Simulation summary

[r2SCAN] Al8 Co2 Ir1 Ni4 Ru1 [Fmm2, #42]: near-E_F spin polarization = -6.45 %
[PET-MAD-S 1.6 (machine-learned potential)] magnesium polonide (MgPo) [F-43m, #216]: compression modulus = 31 GPa
[r2SCAN] Al6 In1 N7 [Imm2, #44], Mg at the Al position (MgAl) (site 2 of 3), 16.7% Mg: a-axis lattice constant = 3.138 Å, unit-cell parameter b = 22.50 Å, c = 4.546 Å, ⟨d_NN⟩ (dopant site, 4-fold coordination) = 2.072 Å, relative variation of the volume per atom = 3.707 %
[r2SCAN+SOC] Ge1 La3 S2(001) surface [Immm, #71], 6.3 Å film: electronic DOS in a window of about ±0.2 eV centered on the Fermi energy = 0.468 states/eV per atom
[r2SCAN] As2 Ca1 [Pnma, #62]: a-axis lattice constant = 6.950 Å, unit-cell parameter b = 3.781 Å, c = 10.57 Å
[r2SCAN] O5 Sc4(001) surface [I4/m, #87], 4.3 Å film: mean NN distance = 2.093 Å, distance between the top and bottom atomic planes of the slab = 2.705 Å, smallest interatomic separation = 2.075 Å
[r2SCAN+SOC] Mo2 Ta1 Ti2 W1 [P4/mmm, #123]: electronic DOS in a window of about ±0.4 eV centered on the Fermi energy = 1.269 states/eV per atom, ΔE_mix vs. P4/mmm TaW3Mo2 and P4/mmm TaTi3Mo2 = 45.84 meV atom⁻¹
[N12] Ag2ZnSnS2Te2 [Fmm2], neutral Ne interstitial, 32-atom cell, from the pure elements (remark: doubtful: it includes the strain energy of another functional's geometry): ΔE_f = 0.96 eV
[HSE06] Ag1 S2 Y1(100) surface [C2, #5], 10.0 Å film: electron affinity = 3.75 eV
[r2SCAN+D3(BJ)] Hf2TaS4Se2 [P-3m1], Te substituting for S (site 1 of 2), 25% Te: a-axis lattice constant = 3.625 Å, c = 18.57 Å, ⟨d_NN⟩ (dopant site, 3-fold coordination) = 2.861 Å, relative variation of the volume per atom = 5.588 %
[HSE06] SnSi6 [C2/m], neutral Sn vacancy, 42-atom cell, Sn-rich (remark: doubtful: it includes the strain energy of another functional's geometry): ΔE_f = 2.64 eV
[HSE06] N4 Ti2 V1 Zr1(11-20) surface [R-3m, #166], 4.5 Å film (remark: doubtful: it includes the strain energy of another functional's geometry): surface energy per unit area = 2.69 J m-2